Calculated properties

r2SCAN0 run on KMgCl3 in Pm-3m finished: computed direct band gap = 7.66 eV, density = 2.32 g cm⁻³, energy above the lowest-energy combination of other phases = 21 meV/atom; vs observed: KMgCl3 (phase not stated): density = 2.2 g/cm³
DFT-r2SCAN run on YAs2P3 in P21/m finished: density = 4.23 g cm⁻³, energy above the lowest-energy combination of other phases = 35 meV/atom, cohesion energy = 3.94 eV/atom
DFT-HSE06 run on Ba3Er4O9 in P3, #143 (remark: 4f levels left out) finished: computed energy gap = 4.92 eV
DFT-r2SCAN run on TlOsO4 in I4_1/a, #88 finished: density = 7.03 g cm⁻³, cohesion energy = 4.62 eV/atom, Fermi-level density of states = 0.07 per eV per atom
DFT-r2SCAN run on LaMn2B2 in I4/mmm, #139 finished: V/N = 14.6 Å³/atom
DFT-PBE run on chalcopyrite copper aluminum ditelluride finished: net spin moment = 0.00 μB per atom
PBEsol, harmonic run on cubic CsSnBr3 in Pm-3m finished: softest optical mode frequency at q = 0 in GGA-PBEsol (negative if unstable) = 12 cm^-1, PBEsol maximum zone-center phonon frequency without the nonanalytic term = 73 cm^-1, min ωph(q) over cell-doubling q (PBEsol, < 0 if imaginary) = -23 cm^-1, GGA-PBEsol frequency of the leading phonon instability (negative, 0 if absent) = -23 cm^-1, ω_max (PBEsol phonons) = 174 cm^-1, octahedral tilt mode frequency (PBEsol, negative if imaginary) = -23 cm^-1
r2SCAN+rVV10 run on NaMg2PBr2 in R-3m, #166 finished: formation energy per atom = -1.33 eV/atom